| Formula | Symmetry | Functional | Average volume per atom [Å³/atom] |
|---|---|---|---|
| MoS3 | Pbcn | DFT-PBEsol | 23.5 |
| Ga2Al2AsSb3 | #42 | BEEF-vdW | 28.8 |